HfMo2O8 in P-31c, neutral Mo vacancy, Mo-rich | r²SCAN+U | formation energy: 11.0 eV
YP3O9 in Cc | r²SCAN+U ΔSCF, scaled to measurement | estimated energy of the first Ce³⁺ 4f–5d absorption band: 4.20 eV